Crystal & Symmetry & Method & Remark & Result \\
\hline
Ca$_3$HfTi$_2$Ir$_3$Ga$_3$ & Imm2 & HSE06 & - & density 9.654 g/cm^3; avg. NN distance r$_{NN}$ 2.766 Å; cell parameter a 4.579 Å; length of lattice vector b 13.70 Å; unit cell dimension c 6.473 Å; average distance from Ti to its 8 nearest neighbors 2.777 Å \\
Pd$_3$RhNi intermetallic & Cm & r2SCAN & - & density 11.35 g/cm^3; avg. NN distance r$_{NN}$ 2.672 Å; cell parameter a 8.564 Å; length of lattice vector b 3.818 Å; unit cell dimension c 6.066 Å; ∠(a, c) of the conventional cell 134.8 deg \\
ordered Ba$_{0.5}$Sr$_{0.5}$InI$_3$ & R3 & r2SCAN & - & density 4.051 g/cm^3; avg. NN distance r$_{NN}$ 3.349 Å; cell parameter a 8.751 Å; unit cell dimension c 22.54 Å; average distance from In to its 6 nearest neighbors 3.506 Å \\
Be2SnSiSb4 & I-4 & r2SCAN & - & density 5.114 g/cm^3; avg. NN distance r$_{NN}$ 2.519 Å; cell parameter a 5.955 Å; unit cell dimension c 11.94 Å; average distance from Sb to its 4 nearest neighbors 2.588 Å \\
Ta14SiGe & Cmmm & r2SCAN & - & density 15.47 g/cm^3; avg. NN distance r$_{NN}$ 2.827 Å; cell parameter a 6.567 Å; length of lattice vector b 13.12 Å; unit cell dimension c 6.563 Å; average distance from Ge to its 8 nearest neighbors 2.855 Å \\
W$_6$Nb$_3$Mo$_3$Pt$_4$ intermetallic & Fmm2 & PBEsol & - & density 16.26 g/cm^3; avg. NN distance r$_{NN}$ 2.761 Å; cell parameter a 7.976 Å; length of lattice vector b 8.059 Å; unit cell dimension c 15.57 Å; average distance from Mo to its 12 nearest neighbors 2.800 Å \\
RhMnNi2Se8 & C2/m & r2SCAN+rVV10 & not the ground state & density 6.564 g/cm^3; avg. NN distance r$_{NN}$ 2.407 Å; cell parameter a 12.47 Å; length of lattice vector b 7.171 Å; unit cell dimension c 5.131 Å; ∠(a, c) of the conventional cell 90.24 deg \\
ordered HfTa$_3$Si$_{1.5}$Ge$_{0.5}$ & C2 & r2SCAN & - & density 13.24 g/cm^3; avg. NN distance r$_{NN}$ 2.617 Å; cell parameter a 8.915 Å; length of lattice vector b 8.800 Å; unit cell dimension c 5.113 Å; ∠(a, c) of the conventional cell 90.03 deg \\